DFT results

Compound	System	Theory	Remark	Result
AlI2⁺ formation from gas-phase AlBrI2 (e⁻ + AlBrI2 → AlI2⁺ + Br + 2e⁻)	-	ωB97M-V//ωB97X-D3(BJ)	not checked against measurements	thermochemical threshold at 0 K 11.24 eV
electron-induced dipolar dissociation of gaseous ZrFCl into F⁻ and ZrCl⁺	-	CCSD(T)//ωB97X-D3(BJ)	not checked against measurements	thermochemical threshold at 0 K 10.09 eV
clean α-Al2O3(0001)	top Al atom (originally bonded to 3 O) carrying 3 Cl and 2 NH3 (the surface has 3 H on its O atoms), lateral cell area of 1.37 nm²	r2SCAN+rVV10	a state may be metastable	Bader partial charge on the aluminum atom 2.51 e; sum of the Bader charges of the ligands -2.54 e; outward movement of the Al atom 2.88 angstrom; number of bonds still linking the Al atom to the surface 0.0
freestanding Hf0.5Zr0.5O2 membrane with (211) faces and 5 cation layers, derived from the antipolar orthorhombic Pbca polymorph	indices based on a 10.0 × 5.2 × 5.1 Å unit cell, layered Hf/Zr ordering, bare surfaces	r2SCAN+rVV10	not checked against measurements; the k-mesh can miss a band edge	electron affinity from the bulk band edge for the surface with the higher vacuum level 3.04 eV; electron affinity from the bulk CBM at the surface with the lower vacuum level 2.99 eV